{"formula": "tetragonal NiLaGe3", "sg": "I4mm", "case": "substitutional Sb impurity at the Ge site (5-fold site), sublattice concentration 1/15", "xc": "optB86b-vdW", "remark": "doubtful: it includes the strain energy of another functional's geometry", "energy of substitution [eV]": 0.63}
{"formula": "YTaN2O", "sg": "Pnma", "xc": "SevenNet-l3i5 (machine-learned potential)", "ΔHf [eV atom⁻¹]": -1.95}
{"formula": "Au3Cu3Ga", "sg": "P63/m", "case": "(0001) surface, 6.7 Å film", "xc": "r²SCAN", "density of electronic states g(E) within roughly 0.2 eV on either side of the Fermi level [states/eV per atom]": 0.388}
{"formula": "tetragonal TaSiTe", "sg": "P4/nmm", "case": "neutral Si on the Te site, simulation box of 24 atoms", "xc": "SG4", "density of electronic states g(E) within roughly 0.4 eV on either side of the Fermi level [states/eV per atom]": 0.453}
{"formula": "Y2Au3Zn4Al", "sg": "C222", "case": "Hg substituting for Au (8-fold site), 1 in 9", "xc": "r²SCAN", "density of electronic states g(E) within roughly 0.4 eV on either side of the Fermi level [states/eV per atom]": 0.436}
{"formula": "tetragonal PtCo2W(100) surface", "sg": "I-4m2", "case": "5.5 Å thick", "xc": "GGA-PBEsol", "total magnetic moment per atom [μB per atom]": 0.47}
{"formula": "orthorhombic Sc2Si3(100) surface", "sg": "Fdd2", "case": "4.5 Å thick", "xc": "LDA", "electron work function [eV]": 3.63}
{"formula": "rhombohedral Zn2PtCa(11-20) surface", "sg": "R3m", "case": "6.5 Å thick", "xc": "GGA-PBEsol", "density of electronic states g(E) within roughly 0.2 eV on either side of the Fermi level [states/eV per atom]": 0.427}